| Crystal | Symmetry | Case | Method | Remark | Result |
|---|---|---|---|---|---|
| Heusler Ni₂ZnGe | - | crystal structure from r2SCAN | r²SCAN + Boltzmann transport with a constant mean free path | this method missed its lab check | single-band carrier concentration at 295 K from the absolute value of the mean RH 12.5 ×10²² cm⁻³; Hall mobility per nm of mean free path at 295 K 0.698 cm²/Vs |
| 4H-SiC | - | B–vacancy complex (BC–VC), in the energetically most favorable arrangement on its migration route | DFT-PBEsol | a rival form or path lies close; not checked against measurements | relaxation volume for q = +1, EF at the VBM 3.9 Å³; Ω_rel for q = +1 with EF at the conduction-band minimum 4.1 Å³ |
| AlCl₃/AlN(0001) with NH₂ and NH₃ on the top-layer Al atoms in a 3:1 ratio | - | molecular adsorption, coverage 1.00 nm⁻² | RPA@PBEsol//r²SCAN+rVV10 | not checked against measurements; the slab has an unscreened polarization field; counts from the monomer, though the vapour can be largely dimers | adsorption energy (negative if bound) -2.17 eV |
| amorphous Si₃N₄ surface with 4.3 NH₂ nm⁻² and 4.3 NH nm⁻² | - | reaction Mo(CO)6 → MoC6O6(NH2)* (in which the surface's Si-N bond parts, with what it took from the surface in brackets) at a full inhibitor layer of acetylacetone (enol) (bound by Hacac + NH2* → C5H7O2* + NH3; 3.4 per nm²), less one molecule per cell,, 1.16 nm² supercell, gas pressure 10 Pa | transition-state theory on optB88-vdW//r²SCAN+rVV10 | not checked against measurements; an unconfirmed saddle; its edge-sharing tetrahedra may be unusually reactive; one patch of a glass that a learned potential made; the product can fall back, so it assumes a further step that takes 1 s; the slab has a lower form; with estimated vibrations | base-10 logarithm of the per-site net rate in s⁻¹ at 150 °C, assuming no competing reactions -13.7; base-10 logarithm of the per-site net rate in s⁻¹ at 250 °C, assuming no competing reactions -13.6; base-10 logarithm of the per-site net rate in s⁻¹ at 350 °C, assuming no competing reactions -13.6 |
| amorphous In-Ga-Zn-O (In:Ga:Zn = 2:2:1) | - | 15 O atoms (those within 4 Å of the defect) at interstitial H (charge -1; as H on metal; nearest metals Zn at 1.9 Å, In at 1.9 Å, In at 2.1 Å, In at 3.2 Å and In at 3.3 Å) | DFT (r2SCAN) | not checked against measurements; a learned potential made the glass; usually not the lowest form at this charge; without the cell's charged background, about 0.2 eV higher per unit of positive charge | mean O 1s binding energy shift in the initial-state approximation, relative to the same atoms without the defect -0.05 eV |
| InGaZnO4 | P2/m | Al on Ga's site next to Zn on Ga's site, Ga and Zn ordered in rows, charge 0, spin 1/2, about Cs symmetry, nucleus: O with 1 Al at 1.93 Å and 3 Zn at 1.99 to 2.00 Å, 2.51 Å from the atom with the most spin | r²SCAN on HSE06 geometries | in a test radical the isotropic part was over 25% off the all-electron value | isotropic part of the ¹⁷O hyperfine tensor -18.7 MHz; oxygen-17 anisotropic hyperfine constant b, defined by A∥ = a + 2b -20.2 MHz |
| initially bare Cu(111), after adding 9.1 Cl per nm² | - | one impact of a neutral 50 eV Ar atom, incident along the normal, aimed at a point 0.1 Å from the middle of the widest gap between the top atoms, on a line that passes 0.09 Å from Cu 0.5 Å below the top and 1.39 Å from Cu 2.5 Å below the top, slab at 0 K | r²SCAN molecular dynamics | the pseudopotentials make the closest collision's repulsion too high; collision chains can meet their periodic images in this cell; one trajectory, not a mean | final kinetic energy Ek of the atoms left behind after a 167 fs simulation 14.41 eV; rise in the system's potential energy when the run ends at 167 fs 19.46 eV; energy extracted by the damping forces emulating the rest of the solid over the whole 167 fs run 11.53 eV |
| GeSi₃ | P4̄m2, No. 115 | Co atom occupying a Ge lattice site (CoGe), ordered phase of the alloy | DD-RSH-CAM | this method missed its lab check on levels | zero-phonon transition energy for electron capture by the q = 0 defect 0.52 eV |
| Cl segregant at the N-terminated Mo(110)/TiN(111) coincidence interface | - | one solute atom per 0.98 nm², with TiN strained 0.2% and -2.7% to fit a 14:13 surface-cell match at 0.8° rotation | RPBE | the same calculation in r2SCAN missed its lab check; an idealized interface, with no sites tried inside the TiN; the fracture surfaces are metastable | Rice-Wang change in work of separation per solute atom, solute on the Mo fracture surface (negative if embrittling) -4.88 eV |
| aqueous oxidation of the Si-P bond of SiH2(OH)-PH2 (a cluster model of phosphorus-doped silicon) by peracetic acid | - | reactants plus 3 explicit H2O, etchant conc. 1 M, multistep oxidative route | ωB97M-V/C-PCM//B3LYP-D4 | this method missed its lab check; the change with temperature is unreliable; B3LYP-D4 and ωB97M-V disagree, so the saddle may be misplaced | log10 k (Eyring, per bond, k in s⁻¹, 80 °C, 1 M etchant) -2.1 |
| TiBr₄ + AlI₃ → TiBr₃I + AlBrI₂ (gas-phase ligand exchange) | - | - | ωB97X-D3(BJ) | - | ΔS of reaction at 1 bar and 298 K 19.9 J/(mol K); zero-point energy correction to the reaction enthalpy 0.0 kJ mol⁻¹ |
| amorphous In-Zn-O with In:Zn = 1:3 | - | O atom (of a hydroxyl; neighbours Zn at 1.94 Å (which has 4 O), Zn at 1.97 Å (4 O), Zn at 2.09 Å (4 O); H at 1.015 Å; 1.02 Å from the defect) at interstitial H (charge +1; as a hydroxyl; nearest metals Zn at 2.4 Å, Zn at 2.5 Å, Zn at 2.5 Å, Zn at 2.5 Å and In at 2.6 Å), smeared by 1 eV, energy axis anchored to the peak position measured for ZnO | LAK with a full core hole on r²SCAN geometries | such values missed their lab check; a learned potential made the glass | O K-edge onset energy (σ = 0.25 Mb) 533.75 eV; O K-edge absorption centroid position in the 528–548 eV window 540.07 eV; energy position of peak 1 of 4 in the O K-edge X-ray absorption near-edge structure 537.3 eV; energy of the 2nd of 4 peaks in the O K-edge XANES 538.9 eV; energy position of peak 3 of 4 in the O K-edge absorption spectrum 541.6 eV; photon energy of the 4th of 4 absorption maxima at the oxygen K edge 546.2 eV |